ZrBr4 on aluminum-terminated D0₂₃-structured ZrAl3(110) | rev-vdW-DF2 | shortest Zr(adsorbate)–Zr(surface) bond length 3.06 Å | d(Zr_ads–Al_surf), shortest 3.16 Å | d(Br_ads–Al_surf), shortest 2.56 Å | max. Zr-Br bond length (adsorbate) 2.70 Å